Computed values

WMoO6 (R3m) | DFT-LDA (remark: doubtful) | hole effective mass mh* harmonically averaged over directions: 1.682 mₑ